DFT results

DFT (r2SCAN) predicts that orthorhombic thorium technetium boride (ThTcB4) in Cmmm has a volumetric mass density of 9.29 g cm⁻³, a formation energy ΔEcp relative to the most competing phases of -48 meV atom⁻¹, a cohesive energy of the solid of 6.80 eV per atom and a DOS at the Fermi level of 0.19 per eV per atom.